{"formula": "3C-SiC", "sg": "F-43m", "case": "Au on C's site, charge +2, 1 unpaired electron", "xc": "r²SCAN", "remark": "rough, as its electronic state depends on the k-points; its structure depends on the supercell's size", "separation between the gold atom and each of its 4 nearest silicon atoms [Å]": 2.30, "Au–Si stretching force constant for the 4 nearest Si neighbors [eV/Å²]": 11.0}